SevenNet-0 (machine-learned potential) gives Sb on the Se site (Sb_Se) (site 1 of 3) in CdMgSSe in Pmm2 (1 in 6) a substitution energy of 2.4 eV. GGA-PBEsol gives the (100) surface of LaNi2As2 in P4/nmm (8.4 Å film) a D(E) averaged from about 0.2 eV below to about 0.2 eV above EF of 0.667 states/eV per atom.